Rh$_{2}$MoTi$_{3}$ (No. 123) / PBEsol (remark: without LO-TO splitting) / ω$_{max}$(Γ) 306 cm-1
Be4SO3 (Amm2), -1% biaxial strain in the (001) plane / r²SCAN+D3(BJ) (remark: without LO-TO splitting) / ω$_{max}$(Γ) 933 cm-1